vdW-DF-C09 predicts that tetragonal Mn2CuSnS4 [I-42m] has a mean density of states in a window of roughly ±0.2 eV centred on EF of 0.490 states/eV per atom and a largest local magnetic moment (spin contribution) of 3.786 μB.
PBEsol predicts that TiNbSb [P4/nmm] has a mean density of states in a window of roughly ±0.2 eV centred on EF of 0.597 states/eV per atom, a G_VRH of 82.18 GPa, an E_VRH of 208.1 GPa, a structural energy difference relative to the I4mm form of 14.33 meV atom⁻¹, a VRH Poisson's ratio of 0.266 and a longitudinal wave speed cL in a polycrystal of 5.678 km s⁻¹.
HSE12s predicts that rhombohedral CrB2 [R-3m] has a mean density of states in a window of roughly ±0.2 eV centred on EF of 0.199 states/eV per atom.
TM predicts that trigonal Ru3Ni2Cu [P3m1] has a mean density of states in a window of roughly ±0.2 eV centred on EF of 1.049 states/eV per atom.
HSEsol predicts that φ-AgIn2 [I4/mcm] (+1.5% uniaxial strain along [110]) has a mean density of states in a window of roughly ±0.2 eV centred on EF of 0.302 states/eV per atom.
HSE06 gives orthorhombic PtCuF4 [Immm] a mean density of states in a window of roughly ±0.2 eV centred on EF of 0.144 states/eV per atom and a spin polarization near EF of -69.63 %.
rMS-RPBEl predicts that La2RhIn4Si2 [I4/mmm] has a mean density of states in a window of roughly ±0.2 eV centred on EF of 0.425 states/eV per atom.
HSE06 predicts that SnSTe [R-3m] has a mean density of states in a window of roughly ±0.2 eV centred on EF of 0.179 states/eV per atom.
r2SCAN predicts that orthorhombic Ti3MoAl2 [Cmmm] (at the lattice parameters of Ti3MoGa2) has a mean density of states in a window of roughly ±0.2 eV centred on EF of 0.404 states/eV per atom, a G_VRH of 66.03 GPa, an E_VRH of 173.4 GPa, a VRH Poisson's ratio of 0.313, a longitudinal wave speed cL in a polycrystal of 6.821 km s⁻¹ and a polycrystalline transverse sound velocity of 3.560 km s⁻¹.
AM05+SOC gives trigonal CsMoSeO6 [P312] (at the lattice parameters of CsMoTeO6) a mean density of states in a window of roughly ±0.2 eV centred on EF of 0.179 states/eV per atom.
LAK gives monoclinic PbHgSeTe [P2/m] a mean density of states in a window of roughly ±0.2 eV centred on EF of 0.203 states/eV per atom.
WC predicts that rock-salt GaTe [Fm-3m] (at p = 4 GPa) has a mean density of states in a window of roughly ±0.2 eV centred on EF of 0.371 states/eV per atom and an average band velocity magnitude at EF of 12.18 10⁵ m/s.